Crystal  Case  Functional  Remark  Result
F- and NH-containing amorphous Si3N4 after atomic rearrangement  one impact of a neutral 35 eV Ar atom, incident along the normal, on a line that passes 1.77 Å from H 0.7 Å above the top and 1.30 Å from N at the top, slab at 0 K, depths below the host's highest atom, negative above it  r2SCAN molecular dynamics  one trajectory, not a mean; a learned potential made the glass  gain in potential energy (at 30.6 fs) 16.68 eV; gain in potential energy (at 45 fs) 18.66 eV; gain in potential energy (at 78.8 fs) 21.24 eV; gain in potential energy (at 118.1 fs) 18.05 eV; gain in potential energy (at 170.9 fs) 16.56 eV; gain in potential energy (at 205.9 fs) 15.53 eV
MoS2 monolayer after addition of Cl at an areal density of 2.9 per square nanometre  recoil ejection of Cl from the surface, kick along the outward normal to the Cl atom, which has 2 Cl-Mo bonds to the surface and lies 4.29 Å below the highest atom, 1.40 nm² cell at 0 K, one trajectory after a recoil of 4.789 eV  r2SCAN molecular dynamics  -  gain in potential energy (at 10.26 fs) 0.68 eV; gain in potential energy (at 22.49 fs) 1.84 eV; gain in potential energy (at 37.43 fs) 2.67 eV; gain in potential energy (at 55.65 fs) 2.77 eV; gain in potential energy (at 76.33 fs) 2.85 eV; gain in potential energy (at 99.82 fs) 3.22 eV
clean Si(100)-p(2×2) (buckled dimers) + 10.2 Cl/nm²  one impact of a neutral 35 eV Ar atom, incident along the normal, aimed at a point 0.1 Å from the middle of the widest gap between the top atoms, on a line that passes 0.29 Å from Cl 1.1 Å below the top and 0.60 Å from Si 3.0 Å below the top, slab at 0 K, depths below the host's highest atom, negative above it  r2SCAN molecular dynamics  one trajectory, not a mean  gain in potential energy (at 1 fs) -0.01 eV; gain in potential energy (at 6 fs) 0.08 eV; gain in potential energy (at 11 fs) 1.16 eV; gain in potential energy (at 16.3 fs) 7.73 eV; gain in potential energy (at 21.5 fs) 18.14 eV; gain in potential energy (at 24.8 fs) 15.39 eV
free monolayer of h-BN  one impact of a neutral 5 eV H atom, incident along the normal, on a line that passes 0.71 Å from B at the top and 0.73 Å from N at the top, slab at 0 K, depths below the host's highest atom, negative above it  r2SCAN molecular dynamics  one trajectory, not a mean  gain in potential energy (at 0.3 fs) -0.04 eV; gain in potential energy (at 2.3 fs) 0.01 eV; gain in potential energy (at 4.4 fs) 0.45 eV; gain in potential energy (at 6.7 fs) 2.23 eV; gain in potential energy (at 8.5 fs) 4.53 eV; gain in potential energy (at 11.5 fs) 1.62 eV